First-principles data

We ran r²SCAN on ZrOSe [P4/nmm] and found that its calculated energy gap is 1.01 eV.
When Ba2AgGa4Si3 [P-4m2] is calculated with r²SCAN, the DOS at the Fermi level is 0.39 per eV per atom.
We ran r2SCAN+rVV10 on C3H14AgClN6OS3 [P-1] and found that its bulk modulus B is 17 GPa.
We ran r²SCAN on Mg5Pd6Cu [Immm] and found that its ΔH_f is -0.63 eV/atom.